reaction Ru(C6H6)(tmm)* → Ru(tmm)* + C6H6* on Ru(0001) precovered with 10.1 H per nm², 1.59 nm² cell, tmm: trimethylenemethane | rev-vdW-DF2 (remark: this method missed its lab check on clean surfaces' barriers; the search may have missed a lower arrangement of the layer; DFT didn't follow the whole path) | E_TS − E_IS, with the adsorbed reactant as initial state 1.05 eV
reaction Rh(acac)(cod)* → Rh(cyclo[CH2CH2CHCHCH2CHCHCH])(acac)* + H* on Rh(111) precovered with 23.5 B per nm², 1.57 nm² cell, acac: acetylacetonate, cod: 1,5-cyclooctadiene | optB88-vdW//rev-vdW-DF2 (remark: the same calculation in rev-vdW-DF2 missed its lab check on clean surfaces' barriers; the surface itself rearranges; an adsorbed state may be short-lived; the layer has a lower arrangement that the search missed; the search may have missed a lower arrangement of the layer) | E_TS − E_IS, with the adsorbed reactant as initial state 1.84 eV
reaction Ir(C2H4)2(Cp)* → Ir(C2H4)(Cp)* + C2H4* on Ir(111) precovered with 7.4 O per nm², lateral cell area: 1.61 nm² | r2SCAN+rVV10//rev-vdW-DF2 (remark: the same calculation in rev-vdW-DF2 missed its lab check on clean surfaces' barriers; the barrier may be far too high, as the path may not begin at the reactant's lowest pose; DFT didn't follow the whole path) | E_TS − E_IS, with the adsorbed reactant as initial state 1.38 eV
the reaction MoOCl4* → MoOCl3* + Cl* on Mo(321) precovered with 7.2 CO per nm², 1.11 nm² cell | RPBE//rev-vdW-DF2 (remark: the layer rearranges into a higher form than its reference, and a lower one may exist; it may split as it lands) | E_TS − E_IS, with the adsorbed reactant as initial state 0.48 eV